A (100) slab of Al3Ga2P5 (space group C2, no. 5) (12.9 Å thin film) was studied in HSE03, where its theoretical band-gap energy equals 0.96 eV.

Al2SeSi2Te (space group P2/m, no. 10) was studied in r2SCAN+rVV10, where its theoretical band-gap energy equals 1.25 eV.

Within r2SCAN-L, Co2CuMo (space group I4/mmm, no. 139) is found to have a theoretical band-gap energy of 0.00 eV.

Within hybrid DFT (HSE06), Ag2BeSiTe4 (space group Fmm2, no. 42) is found to have a theoretical band-gap energy of 0.74 eV.

AsBiRh2 (space group P2_1/c, no. 14) was studied in hybrid DFT (HSE06), where its theoretical band-gap energy equals 0.00 eV.

A (110) slab of GdMg3 (space group Fm-3m, no. 225) (7.7 Å thin film) was studied in hybrid DFT (HSE06) (remark: not the ground state), where its theoretical band-gap energy equals 0.00 eV.

A (10-10) slab of BPt (space group P-3m1, no. 164) (10.6 Å thin film) was studied in r2SCAN+SOC, where its theoretical band-gap energy equals 0.00 eV.

Experimentally, GaP0.5As0.5 (alloy, F-43m) has a band gap of 2.05 eV. AsGa2P (space group Pmc2_1, no. 26) was studied in DFT (r2SCAN), where its theoretical band-gap energy equals 1.35 eV.

Within DFT (r2SCAN), a (100) slab of Mg2SSe4Zn3 (space group Imm2, no. 44) (8.0 Å thin film) is found to have a theoretical band-gap energy of 2.78 eV.

Within DFT (LDA), the (100) surface of CaPtSiGe2 (space group I4mm) (13.1 Å film) is found to have a theoretical band-gap energy of 0.00 eV.

Within hybrid DFT (HSE06), a (110) slab of Al4MnPd3 (space group P4/mmm, no. 123) (6.3 Å thin film) is found to have a theoretical band-gap energy of 0.00 eV.

Within HISS, a (100) thin film of NiS2 (ca. 9 Å thick) is found to have a theoretical band-gap energy of 0.00 eV.